{"compound": "SeTeV", "space_group": "P-6m2, hexagonal", "system": "P-6m2 ordering, 5% unlike pairs", "method": "PBE+D3(BJ)", "net magnetization [μB/atom]": 0.29}
{"compound": "Al4As3Sb", "space_group": "P-43m, cubic", "method": "PET-OMAD-S (machine-learned potential)", "empirical-model Hv [GPa]": 5.161, "polycrystalline P-wave velocity [km s⁻¹]": 5.277, "S-wave velocity of the polycrystalline material [km s⁻¹]": 2.972, "θD from the mean sound velocity [K]": 339.5}